Simulation summary

Task: estimate the HSE result for the neutral In self-interstitial in rhombohedral InRh3Mg3 (R-3m, #166) (28-atom supercell, elemental reference states) (remark: doubtful: it includes the strain energy of another functional's geometry).
Answer: E_f -0.81 eV

Q: What does r²SCAN give for the neutral Ga self-interstitial in monoclinic ordered Ga0.8Al0.2P0.6Sb0.4 (Cm, #8) (calculated in a cell of 30 atoms)?
A: The theoretical largest eigenvalue gap in the neighborhood of the Fermi level is 0.996 eV and the theoretical HOMO-LUMO energy gap ΔEHL is 0.000 eV.

Q: What does HSE06+D3 give for a sheet of trigonal Sn2HfSe6 (P-31m, #162) (1-layer)?
A: The theoretical bandgap is 1.17 eV.

Q: What does r²SCAN give for a (100)-oriented surface of tetragonal NiCaPN (P4/nmm, #129) (t_film = 10.9 Å)?
A: The avg. NN distance rNN is 1.948 Å, the slab thickness between the outermost nuclei is 9.225 Å and the smallest interatomic separation is 1.605 Å.